Calculated properties

A bismuth-site vacancy in monoclinic Cs5BiMo4O16 (cesium bismuth molybdenum oxide) (space group C2/c) was studied in HSE06 (remark: further charges may be stable), where its (+1/-1) transition level above the valence band equals 1.96 eV, its (+1/-1) transition level below the conduction band equals 2.91 eV, its (-1/-3) transition level above the valence band equals 2.02 eV and its (-1/-3) transition level below the conduction band equals 2.85 eV.

O vacancy in Ge3O4 (space group P42/mbc) (site 8g at 0.33 0.83 0.25) was studied in HSE06 (remark: further charges may be stable), where its (+2/+1) double donor level above the valence band equals 0.69 eV, its (+2/+1) double donor level below the conduction band equals 2.49 eV, its (+1/0) donor level above the valence band equals 1.23 eV, its (+1/0) donor level below the conduction band equals 1.94 eV, its (0/-1) acceptor level above the valence band equals 2.23 eV and its (0/-1) acceptor level below the conduction band equals 0.95 eV.

Tantalum substituting for zirconium in 1T-ZrSe2 (space group P-3m1) was studied in r2SCAN+rVV10 with HSE06 band edges, where its (+1/0) donor level above the valence band equals 0.71 eV and its (+1/0) donor level below the conduction band equals 0.25 eV.

Lithium substituting for magnesium in monoclinic SrMgB2O5 (space group P2_1/c) was studied in r2SCAN with HSE06 band edges (remark: further charges may be stable), where its (0/-1) acceptor level above the valence band equals 1.90 eV and its (0/-1) acceptor level below the conduction band equals 4.72 eV.

Within r2SCAN+rVV10 with HSE06 band edges, oxygen substituting for tellurium in rhombohedral SiAsTe3 (space group R-3) (remark: further charges may be stable) is found to have a (0/-2) transition level above the valence band of 0.76 eV and a (0/-2) transition level below the conduction band of 0.27 eV.

Lithium substituting for cadmium in monoclinic Cd3Te2Se (space group Cc) (4a position with (x, y, z) = (0, 0.08, 0)) was studied in HSE06, where its (0/-1) acceptor level above the valence band equals 0.05 eV and its (0/-1) acceptor level below the conduction band equals 1.42 eV.

Within HSE06, lithium substituting for zinc in monoclinic Zn4V2O9 (zinc vanadium oxide) (space group P2_1) (2a position with (x, y, z) = (0.26, 0.38, 0.74)) (remark: further charges may be stable) is found to have a (+1/-1) transition level above the valence band of 0.70 eV and a (+1/-1) transition level below the conduction band of 3.30 eV.

Within r2SCAN with HSE06 band edges, the scandium self-interstitial in ZnSc2O4 spinel (remark: further charges may be stable) is found to have a (+3/+2) triple donor level above the valence band of 4.26 eV and a (+3/+2) triple donor level below the conduction band of 0.62 eV.

Niobium substituting for silicon in monoclinic ZnSiAsP (space group Cc) was studied in DD-RSH-CAM, where its (+1/0) donor level above the valence band equals 0.48 eV, its (+1/0) donor level below the conduction band equals 1.36 eV, its (0/-1) acceptor level above the valence band equals 1.30 eV and its (0/-1) acceptor level below the conduction band equals 0.54 eV.

Magnesium substituting for indium in tetragonal ordered In0.5Al0.5N (space group I-42d) was studied in DD-RSH-CAM (remark: further charges may be stable), where its (0/-1) acceptor level above the valence band equals 0.90 eV and its (0/-1) acceptor level below the conduction band equals 2.00 eV.

Within HSE06, a beryllium-site vacancy in zinc-blende BeS is found to have a (-1/-2) double acceptor level above the valence band of 1.69 eV and a (-1/-2) double acceptor level below the conduction band of 2.40 eV.

Within r2SCAN+rVV10 with HSE06 band edges, tin substituting for antimony in orthorhombic Na2AuSb (sodium gold antimonide) (space group Cmcm) is found to have a (0/-1) acceptor level above the valence band of 0.42 eV and a (0/-1) acceptor level below the conduction band of 0.24 eV.

Within HSE06, Zr vacancy in Zr3GeO8 (space group I-42m) (site 4d at 0 0.5 0.25) is found to have a (+1/0) donor level above the valence band of 1.64 eV, a (+1/0) donor level below the conduction band of 4.08 eV, a (0/-1) acceptor level above the valence band of 1.79 eV and a (0/-1) acceptor level below the conduction band of 3.94 eV.

A nitrogen-on-fluorine antisite in orthorhombic Sr2BN2F (space group Pnma) was studied in HSE06, where its (+1/0) donor level above the valence band equals 1.37 eV, its (+1/0) donor level below the conduction band equals 2.37 eV, its (0/-1) acceptor level above the valence band equals 2.31 eV, its (0/-1) acceptor level below the conduction band equals 1.43 eV, its (-1/-2) double acceptor level above the valence band equals 2.35 eV and its (-1/-2) double acceptor level below the conduction band equals 1.39 eV.

Within r2SCAN with HSE06 band edges, magnesium substituting for indium in trigonal Bi2In4S9 (bismuth indium sulfide) (space group P-3c1) (Wyckoff position 4d (1/3, 2/3, 0.32)) (remark: further charges may be stable) is found to have a (+1/-1) transition level above the valence band of 0.12 eV and a (+1/-1) transition level below the conduction band of 1.83 eV.

Silicon substituting for aluminum in cubic AlN (aluminum nitride) (space group F-43m) was studied in r2SCAN with HSE06 band edges, where its (+1/0) donor level above the valence band equals 4.47 eV and its (+1/0) donor level below the conduction band equals 0.08 eV. Experimentally, AlN (P63mc) has a defect level below the conduction band of 250 meV (for Si, donor) and a defect level below the conduction band of 200 meV, or 0.2 eV (for Si, donor, activation energy, approximate).

Within HSE06, an antimony-site vacancy in chalcopyrite MgSnSb2 is found to have a (+1/0) donor level above the valence band of 0.19 eV, a (+1/0) donor level below the conduction band of 0.84 eV, a (0/-1) acceptor level above the valence band of 0.49 eV and a (0/-1) acceptor level below the conduction band of 0.53 eV.

Se on P's site in HgPbP14 (space group Pnma) (site 8d at 0.14 0.05 0.14) was studied in r2SCAN with HSE06 band edges (remark: further charges may be stable), where its (+1/-1) transition level above the valence band equals 1.48 eV and its (+1/-1) transition level below the conduction band equals 0.56 eV.

Copper substituting for zinc in zinc-blende ZnTe was studied in r2SCAN+rVV10 with HSE06 band edges, where its (0/-1) acceptor level above the valence band equals 0.24 eV and its (0/-1) acceptor level below the conduction band equals 2.08 eV. When ZnTe (F-43m) is measured, the defect level above the valence band is 148 meV (for Cu, acceptor) and the defect level above the valence band is 0.15 eV (for Cu, acceptor, Cu on Zn site).

Within HSE06, a tellurium-on-barium antisite in monoclinic BaW2TeO9 (space group P2_1) is found to have a (+4/+2) transition level above the valence band of 0.77 eV, a (+4/+2) transition level below the conduction band of 3.84 eV, a (+2/+1) double donor level above the valence band of 2.75 eV, a (+2/+1) double donor level below the conduction band of 1.86 eV, a (+1/0) donor level above the valence band of 3.14 eV and a (+1/0) donor level below the conduction band of 1.47 eV.

Within r2SCAN+rVV10 with HSE06 band edges, neodymium substituting for copper in I-Cu2WS4 (remark: further charges may be stable; 4f levels left out) is found to have a (+2/+1) double donor level above the valence band of 1.07 eV, a (+2/+1) double donor level below the conduction band of 1.26 eV, a (+1/0) donor level above the valence band of 1.92 eV and a (+1/0) donor level below the conduction band of 0.41 eV.

Interstitial aluminum in cubic Dy2O3 (dysprosium oxide) (space group Ia-3) was studied in HSE06 (remark: 4f levels left out), where its (+3/+2) triple donor level above the valence band equals 4.22 eV, its (+3/+2) triple donor level below the conduction band equals 1.26 eV, its (+2/+1) double donor level above the valence band equals 4.69 eV, its (+2/+1) double donor level below the conduction band equals 0.79 eV, its (+1/0) donor level above the valence band equals 4.75 eV and its (+1/0) donor level below the conduction band equals 0.73 eV.

A germanium-site vacancy in tetragonal ZrGeO4 (space group I4_1/a) was studied in HSE06 (remark: further charges may be stable), where its (+2/0) transition level above the valence band equals 1.77 eV, its (+2/0) transition level below the conduction band equals 4.01 eV, its (0/-1) acceptor level above the valence band equals 2.16 eV, its (0/-1) acceptor level below the conduction band equals 3.62 eV, its (-1/-2) double acceptor level above the valence band equals 2.36 eV and its (-1/-2) double acceptor level below the conduction band equals 3.41 eV.

A sulfur-site vacancy in tetragonal ordered Mg0.25Zn0.75S (space group I-42m) was studied in DD-RSH-CAM, where its (+2/0) transition level above the valence band equals 2.24 eV, its (+2/0) transition level below the conduction band equals 2.17 eV, its (0/-1) acceptor level above the valence band equals 3.97 eV, its (0/-1) acceptor level below the conduction band equals 0.44 eV, its (-1/-2) double acceptor level above the valence band equals 4.23 eV and its (-1/-2) double acceptor level below the conduction band equals 0.18 eV.